First-principles data

ωB97X-D3(BJ) gives the pre-reactive complex for the protonolysis reaction NiCl2 + CH3CH2OH → Ni(CH3CH2O)Cl + HCl in the gas phase (triplet) a separation of the hydrogen and chlorine atoms between which the reaction forms a bond of 2.74 Å and a Mayer bond order of the H–Cl bond formed in the reaction of 0.03.
HSE06 on r²SCAN geometries gives an O atom (neighbours In at 2.06 Å (which has 6 O), In at 2.13 Å (5 O), Zn at 2.14 Å (5 O), In at 2.37 Å (4 O); 3.51 Å from the defect) at an O vacancy holding one H (charge -1; as H on metal; the missing O was bonded to 2 In, 1 Ga and 1 Zn; nearest metals Ga at 1.6 Å, In at 2.1 Å, In at 2.2 Å, Zn at 2.9 Å and Zn at 3.0 Å) in amorphous In-Ga-Zn oxide (In:Ga:Zn = 3:2:1) (remark: such values missed their lab check; a learned potential made the glass; it may ionize in a larger cell; metals trap two of the electrons, and in HSE06 such forms are almost never as stable as charge +1) a C_Q (e²qQ/h) of ¹⁷O of -3.10 MHz and a η (EFG) of 0.29.
r2SCAN meta-GGA predicts that one carbon atom introduced into the amorphous Ta50N32O18 structure (in one cell, at the highest saddle of the easiest endless path, with nearby atoms Ta 2.02, Ta 2.03, Ta 2.16, Ta 2.20 Å away) (remark: a learned potential made the glass; no mode is imaginary here, as the unstable one also moves the host) has a C vibrational frequency (frozen host, lowest of three modes) of 226 cm^-1, a C vibrational frequency (host atoms fixed, middle of three modes) of 636 cm^-1 and a vibrational frequency ν_max of C (highest of 3 modes, fixed host) of 892 cm^-1.
harmonic transition-state theory on rev-vdW-DF2 gives surface reaction SiH3CH3* → CH3* + SiH3* over Si-terminated tetragonal MoSi2(112) pre-covered by 8.1 Cl atoms per square nanometre (1.24 nm² cell) (remark: this method missed its lab check on clean surfaces' barriers; the surface itself rearranges; the layer has a lower arrangement that the search missed; the layer rearranges into a higher form than its reference, and a lower one may exist; may include a further rebuilding of the surface) a log10 of the rate constant of the forward reaction in s⁻¹ at 200 °C of -15.9, a log10 of the rate constant of the forward reaction in s⁻¹ at 300 °C of -11.2 and a log10 of the rate constant of the forward reaction in s⁻¹ at 400 °C of -7.9.
HSE06 hybrid DFT predicts that Be on Ga's site next to a vacancy of Ga in beta-Ga2O3 (C2/m) (charge -1, spin 1/2, on the Ga site with 4 O at a mean 1.84 Å and the Ga site with 6 O at a mean 2.00 Å, about C1 symmetry, nucleus: Ga with 4 O at 1.81 to 1.85 Å, 4.07 Å from the atom with the most spin) (remark: this charge is never the stable one; the ground state is unsure) has a nuclear quadrupole coupling constant (NQCC) of gallium-69 of -20.4 MHz, a quadrupole asymmetry parameter of 0.36, a Voronoi atomic spin population ρ of 0.001 electrons and a p-orbital spin population in the atom's PAW sphere of 0.001 electrons.
r²SCAN-D4/SMD//B3LYP-D4 with no outer waters predicts that the displacement of 3 H2O from aqueous [Mn(C6H4O2)(H2O)4] by C6H4O2²⁻ to form [Mn(C6H4O2)2(H2O)]²⁻ (ligand, in any protonation state: catecholate) (remark: the same calculation in ωB97M-V/SMD missed its lab check; the method's mean absolute error on like measurements is 10.1 log units) has a lg K for complex formation at 25 °C of 16.3.
B2GP-PLYP-D3(BJ)//ωB97X-D3(BJ) predicts that the gas-phase dissociative ionization e⁻ + TiPh(OMe)3 → TiPh(OMe)2 + OCH3⁺ (rearranged) + 2 e⁻ (remark: not checked against measurements) has a reaction threshold energy from thermochemistry at 0 K of 11.62 eV.
TASK predicts that N on O's site with added H near the interface of amorphous Al2O3 on amorphous InGaZnO4 (0.2 Å into the amorphous InGaZnO4 from interface 1) (remark: one site in one model; the passivant doesn't stay bonded at the defect; includes a wider rearrangement of the stack; its depth differs with its charge; the same calculation in HSE06 missed its lab check) has a thermodynamic transition level ε(+5/0) relative to the valence band maximum of amorphous InGaZnO4 of 1.02 eV.
r²SCAN+rVV10 predicts that Hf0.5Zr0.5O2 with the monoclinic P21/c structure and 6.25% cationic substitution by Ce (clamped to the polar phase's (001) plane at +3% biaxial strain, in its own lowest orientation, one quasi-random Hf15Zr15Ce2O64 cell) has an average biaxial film stress σ_f (compressive negative) of 3.9 GPa.
HSE06 hybrid DFT predicts that Zn_Hf near the a-HfO2/a-In3GaZn2O8 interface (0.1 Å into the amorphous In3GaZn2O8 from interface 1, at a site bonded to 6 O) (remark: one site in one model; a metastable level; this method missed its lab check) has a thermodynamic transition level ε(-1/-2) relative to the valence band maximum of amorphous In3GaZn2O8 of 1.05 eV, a trap depth below the conduction band of amorphous In3GaZn2O8, -1/-2 transition of 1.21 eV, a thermodynamic transition level ε(-1/-2) relative to the valence band maximum of amorphous HfO2 of 1.46 eV and a trap depth below the conduction band of amorphous HfO2, -1/-2 transition of 4.09 eV.
r²SCAN ΔSCF on r²SCAN+rVV10 geometries gives a Cl atom (in Cl2HSi; bonded to Si) of reacted SiHCl3 (split into Cl2HSi (on N and Si) and Cl (on Si)) on bare β-Si3N4(0001) (coverage 0.67 per nm²) (remark: not checked against measurements; the surface is metastable, as it has a lower form; other products may be lower) a Cl 2p3/2 BE shift (reference: Cl attached to Si in SiHCl3 vapor) of -0.55 eV, a Cl 2p3/2 binding-energy shift excluding final-state relaxation, relative to Cl bound to Si in gaseous SiHCl3 of 0.69 eV and an electronic relaxation part of the chlorine 2p3/2 XPS shift, referenced to Cl attached to Si in SiHCl3 vapour of -1.24 eV.
r2SCAN meta-GGA gives the complex formed by B incorporated on the Si sublattice and Zr incorporated on the Si sublattice in alpha-quartz silica (in its lowest form at each charge) (remark: the supercell may bias an open shell's anisotropy; not checked against measurements) a biaxial strain coefficient of the formation energy, (001) plane, tensile strain positive, charge state q = 0 of -23 meV/%, a strain sensitivity of the defect formation energy under [100] uniaxial tensile stress, signed minimum over orientations (q = 0) of -39 meV/% and a rate of change of the formation energy with uniaxial-stress tensile strain along [100], q = 0, highest value over orientations of 49 meV/%.